Computed values

Pd₅Sc₂Ge (Pbam) by DFT-r2SCAN -> modulus of the germanium nuclear quadrupole coupling e²Qq/h 25.7 MHz, highest Ge NQR frequency 3.95 MHz
VZrTe₄ (P2/m) by r2SCAN+rVV10 -> modulus of the vanadium nuclear quadrupole coupling e²Qq/h 4.07 MHz, highest V NQR frequency 0.786 MHz
W₂CoLa₂Sr₂O₁₂ (R-3m) by r2SCAN+U -> modulus of the lanthanum nuclear quadrupole coupling e²Qq/h 41.1 MHz, highest La NQR frequency 8.80 MHz, electric field gradient (EFG) Vzz at cobalt nuclei 10.7 ×10²¹ V/m², asymmetry parameter η of the Co EFG tensor 0.00, modulus of the cobalt nuclear quadrupole coupling e²Qq/h 109 MHz, highest Co NQR frequency 23.3 MHz
C₁₇H₁₆INO₂ (P2₁) by r2SCAN+rVV10 -> modulus of the iodine nuclear quadrupole coupling e²Qq/h 1774 MHz, highest I NQR frequency 532 MHz
HfU₂Rb₂Se₆ (C2/m) by r2SCAN+rVV10 -> modulus of the hafnium nuclear quadrupole coupling e²Qq/h 205 MHz, highest Hf NQR frequency 40.5 MHz
TaCa₂Na₃Se₆ (C2/m) by r2SCAN+rVV10 -> modulus of the tantalum nuclear quadrupole coupling e²Qq/h 391 MHz, highest Ta NQR frequency 82.3 MHz
AlMg₆Ba₂ (C2/m) by DFT-r2SCAN -> modulus of the aluminum nuclear quadrupole coupling e²Qq/h 6.17 MHz, highest Al NQR frequency 1.78 MHz
Pt₄ScLa₂Ge₃ (P-4m2) by DFT-r2SCAN -> modulus of the scandium nuclear quadrupole coupling e²Qq/h 16.1 MHz, highest Sc NQR frequency 3.45 MHz